First-principles data

With DFT (r2SCAN), we obtain for Zr8Co2Rh in C2/m a Zr–Co nearest-neighbor distance of 2.38 Å and a Zr–Rh nearest-neighbor distance of 2.75 Å.